{"formula": "H/Mo3Si(110) (adatom, Si-terminated surface, preadsorbed C at 11.1 nm⁻²)", "case": "in-plane cell area 1.35 nm²", "xc": "RPBE//rev-vdW-DF2", "remark": "the same calculation in rev-vdW-DF2 missed its lab check on clean surfaces; the surface itself rearranges; the layer rearranges into a lower form than its reference; may include a further rebuilding of the surface", "formation energy (against H2(g)) [eV]": -0.33, "change in adsorption energy from the clean surface (positive if weaker) [eV]": -0.40}
{"formula": "hexagonal titanium diboride (TiB2)", "sg": "P6/mmm", "case": "Li impurity, chemical-potential range limited by precipitation of the pure elements or by vacancies forming spontaneously, without other compounds as competing phases", "xc": "PBEsol on r²SCAN geometries", "remark": "not checked against measurements; may not be converged with the cell's size; this route is in doubt", "equilibrium activation energy of diffusion as an interstitial, from its most stable site (Ti-rich) [eV]": 3.25, "equilibrium activation energy of diffusion as an interstitial, from its most stable site (B-rich) [eV]": 6.64}
{"formula": "bare Ir(111)", "case": "recoil ejection of Ir from the surface, kick 25° from the outward normal at a random open azimuth to the Ir atom, which has 9 Ir-Ir bonds to the surface and is outermost, 0.76 nm² cell at 0 K, one trajectory after a recoil of 12.25 eV", "xc": "r²SCAN molecular dynamics", "kinetic energy of the Ir along the normal (at 162.77 fs) [eV]": 1.15, "kinetic energy of the Ir along the normal (at 217.99 fs) [eV]": 0.49, "kinetic energy of the Ir along the normal (at 305.66 fs) [eV]": 0.23}
{"formula": "β-Si3N4(0001) with 6.0 Cl and 6.0 NH per nm²", "case": "etch step (*N)SiCl3 + HCl(g) → *NH + SiCl4(g) (HCl breaking the last Si-N back bond; once the site has reacted with 2 HCl), 1.50 nm² cell", "xc": "HSE06-D3(BJ)//r²SCAN+rVV10 with a CCSD(T) cluster correction", "remark": "not checked against measurements; includes the strain of a crowded layer", "adsorption energy before reaction (negative if bound) [eV]": -0.16, "reaction energy (from the separated reactants to the separated products) [eV]": -0.87, "reaction energy (from the separated reactants to the adsorbed products, before desorption) [eV]": -1.38, "desorption energy of the gaseous product [eV]": 0.51}
{"formula": "reaction Co(EtCp)2* → Co(cyclo[C(CHCH3)CHCHCHCH])(EtCp)* + H* on Si-terminated CoSi2(111) precovered with 5.4 Cl per nm²", "case": "in-plane cell area 1.49 nm²", "xc": "harmonic transition-state theory on optB88-vdW//rev-vdW-DF2", "remark": "the same calculation in rev-vdW-DF2 missed its lab check on clean surfaces' barriers; may be too fast, as any rise to the separated fragments isn't counted", "log10 of the reaction probability per collision from the gas (300 °C, if the layer doesn't block it)": 0.0}
{"formula": "reaction MoCp2Cl2* → MoCpCl2* + (Cp)* on Mo(110) precovered with 9.1 NH per nm²", "case": "in-plane cell area 1.75 nm²", "xc": "rev-vdW-DF2", "remark": "this method missed its lab check on clean surfaces' barriers; the layer rearranges into a higher form than its reference, and a lower one may exist; an adsorbed state may be short-lived; the layer has a lower arrangement that the search missed; only an estimate, as no saddle converged", "activation barrier from the adsorbed reactant [eV]": 0.75}
{"formula": "zinc-blende CdTe", "sg": "F-43m", "case": "Re on Cd's site, net spin 4 μB at charge +1 and 5 μB at charge 0, in a metastable form at charge +1", "xc": "HISS", "remark": "this method missed its lab check", "transition level above valence band (+1/0) [eV]": 0.56, "transition level below conduction band (+1/0) [eV]": 1.28}
{"formula": "vacant Si site near the interface between a SiO2 overlayer and Si0.5Ge0.5(001) constrained to the in-plane lattice of Si", "case": "at a depth of 4.9 Å in the Si0.5Ge0.5 from interface 1, with 2 Ge + 2 Si as nearest neighbors", "xc": "DFT-HSE06", "remark": "one site in one model; a nearby site is lower; a lower state of another sort isn't counted; a broken-symmetry spin state; this method missed its lab check", "transition level above valence band of Si0.5Ge0.5 (0/-1) [eV]": 0.08, "transition level below conduction band of Si0.5Ge0.5 (0/-1) [eV]": 0.66, "transition level above valence band of amorphous SiO2 (0/-1) [eV]": 4.05, "transition level below conduction band of amorphous SiO2 (0/-1) [eV]": 3.42}
{"formula": "(10-10) surface of GaN with one OH bonded to each outermost gallium atom and one H to each outermost nitrogen atom", "case": "etch step *Ga + *NH + HF(g) + H2O(g) → *Ga-F + *NH-H + H2O(g) (HF splitting its H-F bond over Ga and NH, with H2O as the proton's relay), simulation cell of 0.99 nm²", "xc": "r²SCAN+rVV10", "remark": "not checked against measurements", "co-adsorption energy of both molecules before reaction (negative if bound) [eV]": -1.39}
{"formula": "amorphous Ga-Zn oxide (Ga:Zn = 2:1)", "case": "O atom (bonded to 2 Ga and 1 Zn at 1.86 to 1.95 Å) (the lower in coupling of 2 such), defect-free, quenched sample 5", "xc": "r²SCAN with semicore states", "remark": "such values missed their lab check; a learned potential made the glass", "quadrupole coupling C_Q of ¹⁷O [MHz]": 5.64}
{"formula": "RuCp2 adsorbed on α-cristobalite SiO2(101) with 4.9 Cl per nm²", "case": "molecular adsorption, coverage 0.61 nm⁻²", "xc": "rev-vdW-DF2//r²SCAN+rVV10", "remark": "not checked against measurements", "adsorption energy (negative if bound) [eV]": -0.40}
{"formula": "missing O atom with N added, near the boundary of amorphous Al2O3 on amorphous In3GaZn2O8", "case": "2.6 Å deep in a-In3GaZn2O8, measured from interface 1", "xc": "DFT-HSE06", "remark": "one site in one model; the glass itself may hold the carrier; the defect moves or rebonds away from this site; includes a wider rearrangement of the stack; this method missed its lab check", "transition level above valence band of amorphous In3GaZn2O8 (+4/-1) [eV]": 1.83}
{"formula": "V on Hf's site in amorphous Hf41Si11N48", "case": "mean over sites", "xc": "PBEsol on r²SCAN geometries", "remark": "not checked against measurements; a learned potential made the glass; sites were chosen for an easy hop of the host's atom", "barrier to hop into a neighbouring Hf vacancy [eV]": 1.03}
{"formula": "bare monoclinic-phase ZrO2 (-111) substrate", "case": "C atom (bonded to 3 H and C; one of 4 alike) of intact adsorbed SiH3(NiPr2), θ = 0.75 nm⁻²", "xc": "r²SCAN ΔSCF on r²SCAN+rVV10 geometries", "remark": "not checked against measurements", "core-level C 1s binding-energy shift (relative to C bonded to 3 H and C in gaseous SiH3(NiPr2)) [eV]": -0.81, "initial-state part of the C 1s shift (relative to C bonded to 3 H and C in gaseous SiH3(NiPr2)) [eV]": 0.15, "final-state (screening) part of the C 1s shift (relative to C bonded to 3 H and C in gaseous SiH3(NiPr2)) [eV]": -0.96}
{"formula": "clean InP(110) surface after uptake of 2.7 Cl atoms/nm²", "case": "surface area of 1.47 nm² per cell", "xc": "HSE06//r²SCAN+rVV10", "remark": "a rebuilt layer, which a real surface needn't reach; r2SCAN+rVV10 missed its lab check on level shifts", "shift of the vacuum level from the unmodified surface (against the potential deep in the slab) [eV]": 1.06}
{"formula": "O vacancy with added 2 H near the interface of SiO2 on the polar faces of 4H-SiC", "case": "in a-SiO2 3.1 Å from interface 1, the Si-face 4H-SiC(0001)/a-SiO2 interface", "xc": "DFT-r2SCAN", "remark": "one site in one model; shallow levels aren't counted; its depth differs with its charge", "stable charge with the Fermi level at the VBM of 4H-SiC [e]": 2, "stable charge with the Fermi level at the CBM of 4H-SiC [e]": 0.00}